{"formula": "ZnAu2F8", "sg": "P21/c", "case": "at 300 K", "xc": "r2SCAN meta-GGA", "median velocity of phonons carrying heat along the worst-conducting direction [km/s]": 0.83, "median lifetime of the phonons responsible for heat conduction along the hardest heat-flow direction [ps]": 7.7}
{"formula": "BiInS", "sg": "C2/m", "case": "at T = 300 K", "xc": "r2SCAN+rVV10", "median velocity of phonons carrying heat along the worst-conducting direction [km/s]": 0.84, "median lifetime of the phonons responsible for heat conduction along the hardest heat-flow direction [ps]": 43}
{"formula": "InCrSe3", "sg": "Pnma", "case": "at T = 300 K", "xc": "r2SCAN+rVV10", "v_median of heat carriers along the axis of largest κ [km/s]": 1.5, "median τph (heat carriers, highest-κ direction) [ps]": 26}
{"formula": "SrCr4Se8", "sg": "R-3m", "case": "at T = 300 K", "xc": "r2SCAN+rVV10", "v_median of heat carriers along the axis of largest κ [km/s]": 1.7, "median τph (heat carriers, highest-κ direction) [ps]": 13}